DFT results

Task: estimate the HISS result for a regular Si-N bond near the interface of nitrided SiO2 on the polar faces of 4H-SiC (0.3 Å into the amorphous SiO2 from interface 1, the Si face, (0001), of 4H-SiC against nitrided SiO2, total charge 0, reaction: among the atoms of Si-N + HCl, a step that breaks Si-C and Cl-H and forms Si-Cl, Si-C and N-H) (remark: one path at one site in one model; a more direct path may be much lower; more than one step, with one saddle converged; the reactants have a lower arrangement; not checked against measurements).
Answer: activation energy of the forward reaction 0.40 eV

Task: estimate the RPBE result for a regular near-interface Si–Si bond in SiO₂/Si₀.₇₅Ge₀.₂₅(001) (Si₀.₇₅Ge₀.₂₅ pseudomorphic to Si) (1.5 Å into the Si0.75Ge0.25 from interface 1, total charge 0, reaction: Si-Si + H2O → Si-OH + H-Si) (remark: one path at one site in one model; a route with other bond changes is lower; HSE06 and r2SCAN have different tops; not checked against measurements).
Answer: activation energy of the forward reaction 3.13 eV and Ea,rev 2.97 eV

Q: What does HISS give for a silicon dangling bond back-bonded to three silicon atoms near the interface of SiO₂ with Si(001) (0.7 Å into the Si from interface 2, total charge 0, reaction: Si-H + H2O → Si-OH + H2) (remark: one path at one site in one model; not checked against measurements)?
A: The activation energy of the forward reaction is 1.84 eV, the Ea,rev is 1.99 eV and the energy of reaction (final minus initial state) is -0.15 eV.

Q: What does HISS give for V_N near the interfaces of SiO₂ on polar-terminated Al₀.₂₅Ga₀.₇₅N (5.9 Å into the Al0.25Ga0.75N from interface 2, the N face, (000-1), of Al0.25Ga0.75N against SiO2, total charge +2, reaction: H in the N vacancy → the vacancy + H on a nearby anion) (remark: one path at one site in one model; not checked against measurements)?
A: The activation energy of the forward reaction is 2.66 eV.

Task: estimate the LC-ωPBE result for a Ga DB (As_2O back-bonded) near Al₂O₃/In₀.₅Ga₀.₅As(001) with cation termination (0.5 Å into the In0.5Ga0.5As from interface 1, the upper cation-terminated (001) face of In0.5Ga0.5As against Al2O3, total charge 0, reaction: among the atoms of Ga• + NH3, a step that breaks N-H and forms Ga-H and Al-O) (remark: one path at one site in one model; a more direct path may be much lower; an end point may not be fully relaxed; not checked against measurements).
Answer: activation energy of the forward reaction 1.78 eV